First-principles data

[r2SCAN+rVV10//rev-vdW-DF2] splitting of surface-bound N2H4 into surface-bound NH2NH and one hydrogen adatom on ruthenium (0001) precovered with methylcyclopentadienyl at an areal density of 1.9 nm⁻², slab area 1.59 × 10⁻¹⁴ cm² per cell (remark: the same calculation in rev-vdW-DF2 missed its lab check on clean surfaces' barriers; any barrier to entering the layer is left out): E_TS − E(gas-phase reactant) = -0.57 eV
[RPBE//rev-vdW-DF2] reaction MoCp2Cl2* → MoCpCl2* + (Cp)* on Mo(110) precovered with 9.1 NH per nm², slab area 1.75 × 10⁻¹⁴ cm² per cell (remark: the layer has a lower arrangement that the search missed; the layer rearranges into a higher form than its reference, and a lower one may exist; any barrier to entering the layer is left out; only an estimate, as no saddle converged): E_TS − E(gas-phase reactant) = 1.55 eV